Calculations on a neutral antimony-on-phosphorus antisite in Al5PSb4 in Imm2 (70-atom cell) with LAK yield a theoretical maximum bandgap in the neighbourhood of the Fermi energy of 1.372 eV and a theoretical E_gap (HOMO-LUMO) of 1.372 eV. Calculations on a neutral In vacancy (next to 3 As and 1 P) in In2Ga2PAs3 in Pm (32-atom cell) with r²SCAN (remark: doubtful) yield a total spin magnetic moment of the cell of 0.111 Bohr magnetons and a maximum atom-resolved spin moment of 0.070 Bohr magnetons. With r²SCAN, we obtain for bismuth at the germanium position in ZrGeSiN4 in I212121 (1 in 4) an a-axis lattice constant of 6.478 Å, a cell length b of 6.904 Å, a cell length c of 7.573 Å, an average nearest-neighbor distance at the 4-coordinate dopant site of 2.220 Å and a relative change in mean atomic volume of 8.059 %. Calculations on the neutral silicon self-interstitial in Ge3Si2 in Imm2 (30-atom cell) with r²SCAN yield a largest displacement magnitude among host-lattice atoms of 2.298 Å. With LDA, we obtain for a neutral titanium vacancy (3-fold site) in Ti8CN4 in R-3m (26-atom cell) a density of states N(E) averaged over approximately E_F ± 0.4 eV of 0.523 states/eV per atom. With rVV10, we obtain for a freestanding sheet of Mo2SSe2Te in Cm (2 layers) (remark: doubtful) an IP of 5.28 eV. With optB88-vdW, we obtain for orthorhombic YAlO3 (001) (10.3 Å film) an IP of 6.19 eV. Calculations on RhTeS2 (11-20) in R-3m (5.3 Å film) with r2SCAN+D3(BJ)-ATM+SOC yield a vacuum work function of 5.06 eV.